- trigonal Cs1 I2 Na1 in #164: MACE-MPA-0 (machine-learned potential) (remark: without LO-TO splitting) maximum zone-center phonon frequency (no LO-TO splitting) 131 cm-1